First-principles data

Task: estimate the r2SCAN on r2SCAN+rVV10 geometries result for an F atom (in F2HN, which has no bond to the surface; bonded to N; one of 2 alike) of reacted NF3 (split into F2HN (with H from the slab, with no bond to the surface) and F (on Si)) on H/Si(110) (1 ML, one H on each top Si) (θ = 0.80 nm⁻²) (remark: other products may be lower; less sure, as electrons probably drifted into a level that the hole pulls down).
Answer: final-state Bader charge of F, including the core-hole charge 0.20 e and number of electrons gained by the adsorbate on core-hole formation from Bader analysis, which overestimates the charge transfer 0.07